First-principles data

DFT (r2SCAN) predicts that GaScO3 (R-3, rhombohedral) has a shear modulus of 87 GPa and a Young's modulus of 230 GPa.
DFT (r2SCAN) predicts that Bi5La3O12 (I-43m, cubic) has a shear modulus of 35 GPa and a Young's modulus of 87 GPa.
r2SCAN+rVV10 predicts that CdPd2Te6 (Pbca) has a shear modulus of 18 GPa and a Young's modulus of 50 GPa.
DFT (r2SCAN) gives Dy15SbO24 (R3) a shear modulus of 63 GPa and a Young's modulus of 165 GPa.
DFT (r2SCAN) predicts that La4Gd12Al16O47 (Pm) has a shear modulus of 119 GPa and a Young's modulus of 296 GPa.
DFT (r2SCAN) gives Sc4SiTe3 (P2/c, monoclinic) a shear modulus of 41 GPa and a Young's modulus of 101 GPa.
DFT (r2SCAN) gives Zn2Hf2GeSi (Pmn21, orthorhombic) a shear modulus of 74 GPa and a Young's modulus of 188 GPa.
r2SCAN+U predicts that Na2Ta4O11 (R-3c) (no spin) has a shear modulus of 57.9 GPa and a Young's modulus of 156 GPa.
DFT (r2SCAN) predicts that AuLiK (P4/nmm, tetragonal) has a shear modulus of 7 GPa and a Young's modulus of 18 GPa.
DFT (r2SCAN) predicts that ZnPt8 (I4/mmm, tetragonal) has a shear modulus of 78 GPa and a Young's modulus of 213 GPa.
DFT (r2SCAN) gives Sc10Mg5B12F3 (P31m) a shear modulus of 59 GPa and a Young's modulus of 141 GPa.
DFT (r2SCAN) gives TiZr2Cr2O12 (Pbcn, orthorhombic) a shear modulus of 24 GPa and a Young's modulus of 59 GPa.
r2SCAN+rVV10 gives CdLuAsSe (Pnma, orthorhombic) a shear modulus of 33 GPa and a Young's modulus of 83 GPa.
DFT (r2SCAN) gives VRu6Ir2 (Cmcm) a shear modulus of 197 GPa and a Young's modulus of 493 GPa.
DFT (r2SCAN) predicts that Al4Ni5Mn7 (P-43m, cubic) has a shear modulus of 43 GPa and a Young's modulus of 117 GPa.
DFT (r2SCAN) predicts that tetragonal chalcocite (Cu2S) has a shear modulus of 32 GPa and a Young's modulus of 87 GPa.